Calculations on TaRuCN [R3m] with SCAN yield a me* of 0.56 m_0. With DFT (PBE), we obtain for InN3ScY [I4mm, tetragonal] (remark: doubtful) a me* of 0.31 m_0. Calculations on NbO10Ta3 [Pmm2, orthorhombic] (biaxially strained by +1.5% in the (001) plane) with DFT (PBE) yield a me* of 0.59 m_0. Calculations on Al2N6Sc3Y [C2, monoclinic] with DFT (PBEsol) yield a me* of 0.30 m_0. Calculations on STe4Zn5 [R3m, rhombohedral] with DFT (PBE) yield a me* of 0.10 m_0. With GFN1-xTB (tight binding), we obtain for a sheet of Mo3S5Te a me* of 0.59 m_0. With LAK, we obtain for LaLiMo2O8 [I-4, tetragonal] (external pressure of 8 GPa) (remark: doubtful) a me* of 4.82 m_0. With DFT (PBEsol), we obtain for O6PbSnTi2 [P4/mmm, tetragonal] (external pressure of 1.5 GPa) (remark: doubtful) a me* of 0.64 m_0.